PBEsol gives neutral silicon on the cobalt site (SiCo) in Co2AlSi (space group #225) (32 atoms per supercell) a DOS near E_F (about ±0.4 eV) of 0.502 states/eV per atom, a spin polarization near the Fermi level of -13.05 %, a net μ_spin per cell of 7.992 μ_B and a largest on-site spin moment of 0.599 μ_B.
PBEsol predicts that tungsten on the titanium site (WTi) in Ti2ZnN MAX phase (1 of 16 replaced) has a substitution energy E_sub of 1.81 eV.
r2SCAN gives ilmenite zinc tin trioxide (11-20) (5.3 Å thick film) an EA of 5.11 eV.
PBEsol predicts that lead on the aluminum site (PbAl) (site 1 of 2) in GaAl4N2P3 (space group #119) (1 of 20 replaced) has a net μ_spin per cell of 0.926 μ_B and a largest on-site spin moment of 0.116 μ_B.
r2SCAN+rVV10 gives the (001) surface of scheelite-type barium molybdate(VI) (space group #88) (9.5 Å thick film) a calculated lowest direct band-gap energy E_dir of 4.395 eV. Experimentally, bulk BaMoO4 (scheelite, I41/a) has an optical gap of 4.47 eV (powder, ball-milled 30 min at 850 rpm, crystallite size 27 nm, UV-Vis absorption).
HSE06 predicts that Nb substituting for Sc in 2H-ScCuO2 (space group P63/mmc) (1 in 8) has a calculated widest band gap in the vicinity of the Fermi level of 1.607 eV, a calculated E_LUMO − E_HOMO of 1.223 eV, a net μ_spin per cell of 2 μ_B and a largest on-site spin moment of 1.433 μ_B. As measured, undoped ScCuO2 (phase not stated) has an optical gap of 3.3 eV.
revTPSS predicts that Sc2VAsO8 (space group #119) has an E_f of -2.54 eV atom⁻¹.
PBEsol gives BaSr2CaSb2O (100) (space group #107) (9.9 Å thick film) a calculated E_gap of 0.45 eV.
rev-vdW-DF2 gives Heusler FeCo2Ge (remark: doubtful) a spin polarization near the Fermi level of -67.08 %.
PBEsol gives VTaC2 (space group #99) a DOS near E_F (about ±0.4 eV) of 0.465 states/eV per atom.
r2SCAN gives neutral antimony on the gallium site (SbGa) (site 4 of 6) in Ga6AlSb7 (space group #8) (42 atoms per supercell) a calculated E_LUMO − E_HOMO of 0.000 eV.
PBEsol gives the neutral germanium vacancy (VGe) in Ta3Ge2 (space group #127) (30 atoms per supercell) a DOS near E_F (about ±0.4 eV) of 0.466 states/eV per atom.